Q: What does r2SCAN+rVV10 give for the band of the rock of CH3 bonded to N (mixed with the antisymmetric deformation of CH3 bonded to N; the highest in wavenumber of 3 such; 3 modes per cell) at the reacting site after the step O-H* + HfCp(NMe2)3 → O-Hf(NMe2)3* + CpH on α-cristobalite SiO2(101) surface with 4.9 single silanol groups per nm² (1.6 nm² cell) (remark: such values missed their lab check in r2SCAN+rVV10; the product may have lower forms)?
A: The harmonic wavenumber (intensity-weighted mean) is 1271 cm-1.